First-principles data

We ran r²SCAN on an O atom (bonded to 2 Ta at 1.93 to 2.17 Å and 1 Ti at 2.21 Å; 2.2 Å into the amorphous Ta2O5 from the electrode's outer plane) in a stack of TiN(001)/a-Ta2O5/TiN(001) MIM structure (remark: one small model of the interface) and found that its net atomic charge of O from Bader analysis of the ground state is -1.29 e and its increase in electron population on the core-hole atom from states within about 1 eV of the Fermi energy is 0.00. When the reaction Ge-H* + SiH3Me → Ge-SiH2Me* + H2 (SiH3Me = methylsilane) on Ge(100)-(2×1), with one H on each dimer atom (1.28 nm² cell) is calculated with HSE06-D3(BJ)//r²SCAN+rVV10 (remark: r2SCAN+rVV10 missed its lab check on barriers; other bonds change too), the activation barrier from the adsorbed state is 1.72 eV and the TS energy relative to separated reactants is 1.34 eV. We ran r²SCAN on interstitial H (charge 0; with a neutral H atom or a hole on O) in amorphous InGaZnO4 generated with a cooling rate of 3 K/ps (remark: not checked against measurements; a learned potential made the glass; such forms are almost never the stable ones; most sites ionize in HSE06) and found that its standard deviation of the full EPR spectrum due to In, Ga and H hyperfine coupling, averaged over 13 sites is 18.8 mT, its standard deviation σ of the entire electron paramagnetic resonance spectrum due to indium, gallium and hydrogen hyperfine splittings, smallest of 13 sites is 14.7 mT, its standard deviation σ of the entire electron paramagnetic resonance spectrum due to indium, gallium and hydrogen hyperfine splittings, largest of 13 sites is 31.6 mT and its 1σ spread over 13 sites in the rms width of the full EPR spectrum due to In, Ga and H hyperfine splittings is 4.4 mT. We ran ωB97M-V//ωB97X-D3(BJ) on gaseous Ta(NEtMe) (name: (ethylmethylamido)tantalum) (remark: not checked against measurements) and found that its vertical first electron affinity is 0.08 eV, its adiabatic electron affinity (AEA) is 0.17 eV and its anion VDE is 0.24 eV. When the point defect N_{O} in monoclinic hafnium oxide (O sublattice position coordinated by 3 Hf atoms, mean separation 2.08 Å, total spin magnetization 0 μB (charge state +3), 1 μB (charge state +2), metastable state of the +3 defect) is calculated with HSE (remark: one charge is never the lowest (negative U); a lower electronic state was found; the host also self-traps holes; such barriers missed their lab check, and real ones can be far lower), the hole capture barrier Eb (classical, CCD, initial charge state q = +2) is 0.14 eV and the hole capture barrier from Marcus theory (initial charge state +2) is 0.14 eV. When the 4H polytype of SiC (P6₃mc) with boron substituted for 6.25% of its silicon atoms (3.0×10²¹ dopants per cm³) (periodic supercell, dopant charge state q = 0, h site next to 4 C, undoped r2SCAN cell parameters, site point group 3m, SOC not included) is calculated with r²SCAN (remark: not checked against measurements; another form is close in energy, and other methods may prefer it), the rigid-band EV − EF of the undoped host at the same hole density is 0.334 eV and the rigid-band density of states at the Fermi level of the undoped host at the same hole concentration is 1.4e+22 per eV per cm³. We ran ωB97X-D3(BJ) on gaseous Zr(NMe2)4⁻ (doublet, anion of: tetrakis(dimethylamido)zirconium (TDMAZ)) (remark: the ion is at best metastable) and found that its Hirshfeld charge of the zirconium atom is 0.54 e, its sum of Hirshfeld atomic charges within each NMe2 ligand is -0.39 e, its Zr Hirshfeld spin population is 0.75 and its Hirshfeld spin population ρs of each NMe₂ ligand is 0.06. When the aqueous cleavage of the Si-N bond of Si(NH2)2F-NHSiH3 (a cluster model of silicon nitride) by H2O2 (keeping its O-O bond) (3 additional explicit water molecules, 1 M etchant, associative mechanism) is calculated with B3LYP-D4/C-PCM (remark: this method missed its lab check; probably overstates the barrier, as another protonated group would leave first; ωB97M-V's Si-N barriers are far below those from measured etch rates), the rise in G at 25 °C evaluated between the same two points as the ωB97M-V barrier is 45.5 kJ/mol. We ran GGA-PBEsol on the band of the Si-O stretch of OH bonded to Si (mixed with the motion of the slab's own bonds; the lower in wavenumber of 2 such; one mode per cell) at the reacting site before the step O-H* + SiMe3Cl → O-SiMe2Cl* + CH4 on amorphous SiO2 with 4.1 OH per nm² (1.5 nm² cell) (remark: not checked against measurements; one small patch, and a learned potential made the glass; less sure, as it couples to atoms that were held; rough, from few k-points) and found that its sum of the two in-plane components of the infrared intensity per cell is 77 km/mol. We ran r²SCAN on the point defect P_{S} in zincblende cadmium sulfide in F-43m, #216 and found that its number of unpaired spins in charge state +2 is 1, its number of unpaired spins in charge state +1 is 0.0, its number of unpaired spins in charge state 0 is 1, its number of unpaired spins in charge state -1 is 0.0 and its local magnetic moment on the P atom in charge state +2, within its PAW sphere is 0.26 Bohr magnetons. When an N atom (bonded to 2 C and Si, and to Al of the surface; one of 2 alike) of intact adsorbed SiMe2(NMe2)2 on clean AlN(10-10) slab (θ = 1.08 nm⁻²) is calculated with r²SCAN on r²SCAN+rVV10 geometries (remark: at best metastable, as a reacted form is lower), the Bader atomic charge q(N) in the electronic ground state is -1.57 e, the Bader charge on N in the core-hole state, including the charge of the hole is -1.36 e and the change in adsorbate Bader electron population from the ground state to the core-hole state (overestimates electron transfer) is 0.15. When the gas-phase abstraction Pt(MeCp)(CH3)3 + NH2 → Pt(MeCp)(CH2)(CH3)2 + NH3 is calculated with transition-state theory with Eckart tunneling on PW6B95-D3(BJ)//ωB97X-D3(BJ) (remark: not checked against measurements), the log10 k at 100 °C (high-pressure limit, k in cm³ molecule⁻¹ s⁻¹) is -15.5, the log10 k at 200 °C (high-pressure limit, k in cm³ molecule⁻¹ s⁻¹) is -15.2, the log10 k at 300 °C (high-pressure limit, k in cm³ molecule⁻¹ s⁻¹) is -14.9 and the log10 k at 400 °C (high-pressure limit, k in cm³ molecule⁻¹ s⁻¹) is -14.7. When atomic Br adsorbed on Si-terminated hexagonal MoSi2(10-11) is calculated with RPBE//rev-vdW-DF2 (remark: the same calculation in rev-vdW-DF2 missed its lab check on binding energies; the surface itself rearranges), the G_ads (harmonic), 10 Pa, 200 °C is -1.52 eV, the G_ads (harmonic), 10 Pa, 300 °C is -1.31 eV and the G_ads (harmonic), 10 Pa, 400 °C is -1.10 eV. We ran r²SCAN on an O vacancy (charge +1; the missing O was bonded to 1 In, 2 Ga and 1 Zn; nearest metals Ga at 1.8 Å, In at 2.4 Å, Ga at 2.4 Å, Zn at 2.4 Å and Ga at 3.5 Å) in amorphous 1:2:1 indium-gallium-zinc oxide (remark: not checked against measurements; a learned potential made the glass; this form is never the stable one in HSE06) and found that its In, Ga and H hyperfine-induced ESR width (SD of the full spectrum about its centre) is 84.1 mT, its rms width of the whole ESR spectrum from In, Ga and H hyperfine coupling with the dominant nucleus omitted is 14.2 mT and its fractional spin participation ratio in a supercell of approximately 170 atoms is 0.034. We ran harmonic transition-state theory on rev-vdW-DF2 on the reaction of adsorbed AlF with adsorbed H to form adsorbed Al and adsorbed HF on Al-terminated RuAl(100) (remark: this method missed its lab check on barriers; a lower path, on which other bonds change too, may exist; a lower minimum lies just before the saddle) and found that its log10 k_fwd (s⁻¹ per site, unit coverages) at 200 °C is -11.9, its log10 k_fwd (s⁻¹ per site, unit coverages) at 300 °C is -7.5 and its log10 k_fwd (s⁻¹ per site, unit coverages) at 400 °C is -4.3. When the Al-O pair (Al on Cu's site and interstitial O) in copper in Fm-3m, #225 (supercell: 108 sites, separation: 1.77 Å, shared host neighbors: none, Cu neighbors of O: 5) is calculated with r²SCAN, the shortest oxygen-copper distance is 2.00 Å. We ran harmonic transition-state theory on RPBE//rev-vdW-DF2 on (CH3)3CNH_ads → (CH3)3CN_ads + H_ads on silicon-terminated Mo5Si3(110) and found that its log10 of the forward rate constant in s⁻¹ at 200 °C is 0.1, its log10 of the forward rate constant in s⁻¹ at 300 °C is 2.4, its log10 of the forward rate constant in s⁻¹ at 400 °C is 4.0 and its log10 of the reverse reaction rate per site in s⁻¹ at unit coverages and 300 °C is 0.6. We ran LC-ωPBE-D3(BJ)/SMD//B3LYP-D4 on Si–O bond cleavage by aqueous H2F3⁻ in the low-k organosilicate cluster model Si(OSiH3)2(CH3)-OSiH3 (3 additional explicit water molecules, 1 M etchant, associative mechanism) (remark: this method missed its lab check; the change with temperature is unreliable) and found that its base-10 logarithm of the per-bond Eyring rate in s⁻¹ at 80 °C and an etchant concentration of 1 mol L⁻¹ is -0.5. We ran r²SCAN on a C dangling bond (three Si back bonds) near the interface of SiO2 with the polar faces of 4H-SiC (0.8 Å into the 4H-SiC from interface 2, the C face, (000-1), of 4H-SiC against SiO2, total charge 0, reaction: C• + H2 → C-H + H) (remark: one path at one site in one model; the H2 is bound to the site; the released atom ends up bonded, not free; the same calculation in HSE06 missed its lab check) and found that its energy at the top of the minimum-energy path relative to the unreacted neutral dangling bond and isolated H2 is 1.10 eV, its EFS − E(DB⁰) − E(H2, gas) is 0.18 eV and its ΔE of reaction, isolated reactants to isolated products is 0.39 eV. When H interstitial in amorphous In-Ga-Zn-O (In:Ga:Zn = 3:2:1) (simulation cell of 174 atoms, sample ID 5, Fermi level at the conduction band bottom, energies vs. ½H2) is calculated with r²SCAN (remark: a learned potential made the glass; the activation energy is too high, to judge by measurements), the E_f + Em (lowest formation energy, long-range migration barrier), q = +1 is -0.02 eV. We ran PBE0-D3(BJ)/SMD//B3LYP-D4 with no outer waters on the aqueous conversion of [Al(C6H13NO4)(OH)(H2O)4]²⁺ (octahedral, singlet, ligand bound by 1 carboxyl O, protonated at alcohol O ×2 and amine N) to [Al(C6H12NO4)(H2O)2]²⁺ (octahedral, singlet, ligand bound by 2 alcohol OH, 1 amine N and 1 carboxyl O, protonated at coordinated alcohol O ×2) (balanced by liquid water; ligand, in any protonation state: bicinate) (remark: not checked against measurements) and found that its standard Gibbs energy change at 25 °C is -11.4 kJ/mol. We ran DFT-LDA on tetragonal (P42/nmc) ZrO2 with Ga on 3.12% of the cation sites and Ta on 3.12% of the cation sites (stress-free, one quasi-random Zr30GaTaO64 cell) (remark: the same calculation in r2SCAN+rVV10 missed its lab check; linear only in small fields) and found that its mean static relative permittivity at constant strain is 45.6, its ε_min^S (static, smallest principal value) is 20.9, its intermediate principal static κ at fixed strain is 51.9 and its largest principal static dielectric constant at fixed strain is 64.1. When monoclinic (P21/c) Hf0.5Zr0.5O2 with Y on 6.25% of the cation sites and compensating vacancies on 1.56% of the O sites (clamped to the polar phase's (001) plane at +1% biaxial strain, in its own lowest orientation, one quasi-random Hf15Zr15Y2O63 cell) is calculated with HSE06 on r²SCAN+rVV10 geometries (remark: not checked against measurements), the ΔE_HOMO relative to the polar Pca2_1 film, aligned at the anions is -0.04 eV and the E_CBM − E_CBM(polar Pca21 film), aligned at the anions is 0.37 eV. When intact adsorbed AlCl3 on TiN(111) with a mixed O/OH termination (O:OH = 2:1) filling all sites of the next N layer (θ = 1.08 nm⁻²) is calculated with r²SCAN on r²SCAN+rVV10 geometries (remark: an idealized termination), the post-adsorption work function φ is 5.22 eV. When TiO2 (anatase, 8 f.u.) with 2 of the Ti sites occupied by Bi and 1 of the O sites vacant (lowest in energy of the arrangements tried, relaxed to σij = 0, P-1 space group, ideal anatase frame with a ≤ b, one domain, fixed-strain response at 0 K) is calculated with r²SCAN+rVV10 with PBEsol's Born charges and ε∞ (remark: this method missed its lab check; the anatase cell is probably only metastable), the mean static dielectric constant ε0 is 28.6, the static dielectric constant ε0 in the a direction is 23.4, the zero-frequency dielectric constant for E ∥ b is 33.8 and the static dielectric tensor component εcc is 28.4. When the reaction of H3PO4(aq) with the silicon nitride model cage Si4(NH)6 that breaks the Si–N bond of SiF-NH at one corner (remaining corners terminated with H) (3 additional explicit water molecules, 1 M etchant, associative mechanism) is calculated with ωB97M-V/SMD//B3LYP-D4 (remark: this method missed its lab check; the change with temperature is unreliable; ωB97M-V's Si-N barriers are far below those from measured etch rates), the effective activation Gibbs energy at 80 °C (maximum rise above the lowest preceding minimum, reactants included) is 35.6 kJ/mol, the base-10 logarithm of the per-bond Eyring rate in s⁻¹ at 80 °C and an etchant concentration of 1 mol L⁻¹ is 7.6, the effective activation Gibbs energy at 160 °C (maximum rise above the lowest preceding minimum, reactants included) is 51.2 kJ/mol and the base-10 logarithm of the per-bond Eyring rate in s⁻¹ at 160 °C and an etchant concentration of 1 mol L⁻¹ is 6.8. We ran r²SCAN+rVV10 on a shorted capacitor of tetragonal (P4mm) PbTiO3 (001) between Ru-ended RuAl(001) electrodes (17 cation planes thick, ending in TiO2, CsCl-type RuAl strained to fit the film, abrupt single-domain model, planes counted from the interface that the polarization points away from) (remark: not checked against measurements; the electrode is strained by up to 8.0%) and found that its average atoms-in-molecules (AIM) charge per cation in cation layer 13 is 2.30 e, its average atoms-in-molecules (AIM) charge per cation in cation layer 14 is 1.43 e, its average atoms-in-molecules (AIM) charge per cation in cation layer 15 is 2.29 e, its average atoms-in-molecules (AIM) charge per cation in cation layer 16 is 1.43 e and its average atoms-in-molecules (AIM) charge per cation in cation layer 17 is 1.97 e. We ran r²SCAN ΔSCF on r²SCAN+rVV10 geometries on an F atom (bonded to C; one of 5 alike) of intact adsorbed hexafluoroacetylacetone (enol) on bare W(110) (coverage 0.88 per nm²) (remark: not checked against measurements) and found that its core-level F 1s binding-energy shift (relative to F bonded to C in gaseous Hhfac, 1.34 Å from its heavy neighbour, after adding the adsorbate-free surface's work function) is -2.08 eV, its initial-state part of the F 1s shift (relative to F bonded to C in gaseous Hhfac, 1.34 Å from its heavy neighbour, after adding the adsorbate-free surface's work function) is -0.12 eV and its final-state (screening) part of the F 1s shift (relative to F bonded to C in gaseous Hhfac, 1.34 Å from its heavy neighbour, after adding the adsorbate-free surface's work function) is -1.96 eV. When bis(ethylcyclopentadienyl)ruthenium adsorbed on a full inhibitor layer of diethyl disulfide (bound by Et2S2 → 2 C2H5S*; 2.5 per nm²), less one molecule per cell, on bare Ru(0001) surface (supercell area of 1.57 nm²) is calculated with transition-state theory on optB88-vdW//r²SCAN+rVV10 (remark: not checked against measurements; with estimated vibrations), the Arrhenius parameter Ea of molecular desorption at 250 °C is 1.14 eV, the decadic logarithm of the molecular desorption rate constant in s⁻¹ at 150 °C is 4.6, the decadic logarithm of the molecular desorption rate constant in s⁻¹ at 250 °C is 7.2 and the decadic logarithm of the molecular desorption rate constant in s⁻¹ at 350 °C is 9.0. When a surface Mo atom (bonded to O and 10 Mo, and to C of the adsorbate; 1.0 Å below the adsorbate-free surface's top heavy atom; one of 2 alike) beside reacted W(CO)6 (split into C5O5W (on Mo and O) and CO (on Mo)) on p(2×1)-O/Mo(110) (0.5 ML, threefold hollow) (θ = 0.89 nm⁻²) is calculated with RPBE ΔSCF on r²SCAN+rVV10 geometries (remark: its lab check passed, but had no case like this; other products may be lower), the Mo 3d5/2 core-level binding energy (CLBE, Fermi-level reference, aligned to one measured peak) is 228.02 eV and the Mo 3d5/2 CLS relative to the substrate component is 0.12 eV. We ran r²SCAN on an O atom (bonded to 1 Al at 1.82 Å and 3 W at 2.19 to 2.28 Å; 1.5 Å outside the electrode's outer plane) in a stack of pair of W(110) electrodes separated by amorphous Al2O3 (remark: one small model of the interface; the stack has a lower, rebuilt form) and found that its net atomic charge of O from Bader analysis of the ground state is -1.45 e. When the reaction Ir(cod)* → Ir(cyclo[CCH2CH2CHCHCH2CH2CH])* + H* on Ir(111) (cod: 1,5-cyclooctadiene) is calculated with RPBE//rev-vdW-DF2, the forward barrier Ea,fwd, referenced to the adsorbed reactant is 1.16 eV.